First-principles data

Compound, Symmetry, Theory, Bulk modulus [GPa]
Cu2La2O5, Cmcm, r²SCAN+U+rVV10, 144
Nb3AlC2, P-3m1, LDA, 217
Ga2Zn3Ni5, Cmmm, r2SCAN, 173
GeSeS, C2/c, r²SCAN+D4, 16
MgHf2N2, R-3m, r2SCAN, 159
Ta2NaSb, P4/nmm, r²SCAN+rVV10, 48
Pd3Te2, P21/m, r2SCAN, 55
Hf5NiSb3, P63/mcm, r2SCAN, 131
CsInS2, C2, r²SCAN+rVV10, 27
In2Pt3P2, R-3m, r²SCAN+rVV10, 133
HfTmN2, R-3m, r2SCAN, 236
IrSiAsP, P21/c, r2SCAN, 159
CrLu2O6, C2/c, r2SCAN, 100
AuSr16Tl15Br32Cl16, Cm, r²SCAN+rVV10, 23
Cu2Ge2WSe4S4, P-42m, r2SCAN, 23
Zr3S4, Cmmm, r2SCAN, 103
CuAc2O4, I4/mmm, r2SCAN, 139
Au2Ta3C2, R-3m, r2SCAN, 218
wurtzite-derived Mg2SbN3, -, r2SCAN, 125
C8O15S, P21, r²SCAN+rVV10, 11
Cu13La2Ba2, R-3m, r2SCAN, 29
CuSi2N3, Cmc21, r²SCAN+rVV10, 193
Zr2Rb3I7, P2/m, r²SCAN+rVV10, 18
Fe3GaTe2, P63/mmc, r2SCAN, 33
TiRhGe, Pnma, r2SCAN, 183
CrMgSr2O6, Fm-3m, r²SCAN+U, 148
SnOs2Sc4Ba2Ge, P4/nmm, PBEsol, 56
ScV2N, P4/nmm, r2SCAN, 158
β-cadmium uranate, -, r2SCAN, 133
RhMg2Si, P63/mmc, r2SCAN, 100
scheelite-type lanthanum arsenate, -, r2SCAN, 138
La4O4TeF2, I4/mmm, r2SCAN, 89